DFT results

At the r²SCAN level, Mg3In2Sn3 (C2) shows an electron occupation of the 5s subshell per indium atom of 1.5, a DOS-weighted average of E − E<sub>F</sub> over occupied In 5s states of -5.01 eV, an electron occupation of the 5p subshell per indium atom of 2.3, a DOS-weighted average of E − E<sub>F</sub> over occupied In 5p states of -3.29 eV, an electron occupation of the 5s subshell per tin atom of 1.7 and a DOS-weighted average of E − E<sub>F</sub> over occupied Sn 5s states of -6.97 eV.